Formula & Space group & Case & Functional & Remark & Electron band mass [m_e] \\
\hline
Y3TaO7 & Cmcm & at 16 GPa & PBEsol & doubtful & 1.18 \\